Simulation summary

Q: What does PBEsol give for orthorhombic ordered InTe0.5Se0.5 [Ima2] (remark: doubtful: the cell and its end members may not have kept one structure)?
A: The InTe–InSe mixing energy (I4/mcm endmembers as reference) is 10.01 meV/atom.